Computed values

formula  symmetry  theory  Psp [μC/cm2]
Ge2Br3Cl  P21  optB86b-vdW, at 0 K, by one route  12.2